Calculated properties

[hybrid DFT (HSE06)] theta-Al2O3, aluminum vacancy, charge +2, spin 3/2, on the Al site with 4 O at a mean 1.77 Å, about C1 symmetry, nucleus: O with 1 O at 1.32 Å and 1 Al at 2.16 Å, 6.36 Å from the atom with the most spin (remark: a lower, rearranged state exists; the state is in doubt; the ground state is unsure): PAW-sphere p spin population of the atom = 0.530 electrons
[hybrid DFT (HSE06)] quartz (SiO2) in P3221, #154, hydrogen–aluminum defect pair (H_i–Al_Si), charge -1, spin 1/2, about C1 symmetry, nucleus: O with 1 Si at 1.57 Å and 1 Al at 1.73 Å, 2.24 Å from the atom with the most spin (remark: this charge is never the stable one): PAW-sphere p spin population of the atom = 0.026 electrons
[hybrid DFT (HSE06)] InGaZnO4 in P2/m, #10, tin–nitrogen defect pair (Sn_Ga–N_O), Ga and Zn ordered in rows, charge +1, spin 1/2, on the O site with 2 Ga and 2 Zn at a mean 2.03 Å, about C1 symmetry, nucleus: O with 2 Ga at 1.88 to 2.23 Å and 2 Zn at 1.95 to 1.99 Å, 2.72 Å from the atom with the most spin: PAW-sphere p spin population of the atom = 0.041 electrons
[hybrid DFT (HSE06)] m-HfO2, copper substitutional on hafnium, charge -1, spin 1, about C1 symmetry, nucleus: O with 1 Cu at 1.92 Å and 2 Hf at 2.03 to 2.10 Å, 1.92 Å from the atom with the most spin, mean of 2 alike (remark: the ground state is unsure): PAW-sphere p spin population of the atom = 0.150 electrons
[hybrid DFT (HSE06)] beta-Si3N4 in P63/m, C on N's site next to C on Si's site, charge +2, spin 1/2, on the N site with 3 Si at a mean 1.73 Å, about Cs symmetry, nucleus: N with 1 C at 1.36 Å and 2 Si at 1.80 to 1.86 Å, 2.4 Å from the atom with the most spin, mean of 2 alike: PAW-sphere p spin population of the atom = 0.014 electrons
[hybrid DFT (HSE06)] bixbyite In2O3 in Ia-3, Fe on In's site, charge +1, spin 2, on the In site with 6 O at a mean 2.19 Å, about C2 symmetry, nucleus: O with 1 Fe at 2.03 Å and 3 In at 2.17 to 2.24 Å, 2.03 Å from the atom with the most spin, mean of 2 alike: PAW-sphere p spin population of the atom = -0.020 electrons